Formula  Symmetry  System  Functional  Quadrupole coupling eQVzz/h of ⁴⁷Ti [MHz]  Net spin on the atom (in its Voronoi cell) [electrons]
rutile TiO2  P42/mnm  Ga on Ti's site next to a vacancy of O, charge +2, spin 1/2, about C1 symmetry, nucleus: Ti with 6 O at 1.87 to 2.14 Å, 2.14 Å from the atom with the most spin  r²SCAN on HSE06 geometries  -20.9  -0.022